First-principles data

We ran DFT-PBEsol on a Sr_Ca center (15-fold site) in Ca2Ni12P7 (space group P-6) (1 in every 4 substituted) and found that its energy of substitution is 0.73 eV.
We ran DFT (LDA) on VNi5 (space group C2/m) (remark: doubtful: it includes the strain energy of another functional's geometry) and found that its E_f is -0.19 eV/atom.
We ran DFT-r2SCAN on a neutral Ti-on-Nb antisite in K3TiNb2O9 (space group P-3m1) (30-atom cell) and found that its electronic DOS in a window of about ±0.4 eV centered on the Fermi energy is 0.441 states/eV per atom.
We ran WC on an Ag_Cu center (10-fold site) in YHfCu4 (space group P4/mmm) (x_Ag = 12.5%) and found that its electronic DOS in a window of about ±0.4 eV centered on the Fermi energy is 0.412 states/eV per atom.
We ran r2SCAN+SOC on a neutral N vacancy (site 1 of 6) in Hf3Zr4CN6 (space group P1) (28-atom cell, from the pure elements) (remark: doubtful: it includes the strain energy of another functional's geometry) and found that its energy of formation is 3.52 eV.
We ran MACE-MPA-0 (machine-learned potential) on CoNiSi2 (space group Pmc21) and found that its cell volume per atom is 11.9 Å3/atom.
We ran DFT (LDA) on KNaCu2Te2 (space group P-3m1) (remark: doubtful: it includes the strain energy of another functional's geometry) and found that its E_f is -0.52 eV/atom.
When CdIn4As4Se(11-20) surface (space group R3m) (4.3 Å thick) is calculated with DFT (LDA), the ionization potential is 5.39 eV.
When a (100) film of CaAl2Se4 (~7 Å thick, indexed on the ordered crystal's axes) is calculated with HISS, the computed energy band gap is 4.36 eV.
We ran DFT-HSE06 on a V_Ga (q = 0) center in CaRh3Ga2 (space group P6/mmm) (pure-element reservoirs, 36-atom supercell) (remark: doubtful: it includes the strain energy of another functional's geometry) and found that its energy of formation is 3.41 eV.
When a Ga_Ge center (site 1 of 3) in Sr2PdNi3Ge4 (space group C222) (1 in every 12 substituted) is calculated with PET-MAD-S 1.6 (machine-learned potential), the energy of substitution is 0.12 eV.
When the (010) surface of Hf2ZrCoCu2Al3 (space group Amm2) (16.7 Å film) is calculated with DFT-HSE06, the WF is 3.47 eV.
When a Pd_Sc center in thortveitite (scandium disilicate) (space group C2/m) (1 in every 8 substituted) is calculated with r2SCAN+rVV10, the total magnetic moment per cell is 1 μB and the maximum local spin moment is 0.647 μB.
When a neutral Pt-on-Ru antisite in RuRh2Pt (space group I-4m2) (32-atom cell, from the pure elements) is calculated with DFT-HSE06 (remark: doubtful: it includes the strain energy of another functional's geometry), the energy of formation is -0.33 eV.
When PtAgGa2 (space group Pmc21) is calculated with WC (remark: doubtful), the electronic DOS in a window of about ±0.4 eV centered on the Fermi energy is 0.262 states/eV per atom.
When the (11-20) surface of VTa2NbC4 (space group R3m) (7.7 Å film) is calculated with HISS, the computed energy band gap is 0.00 eV.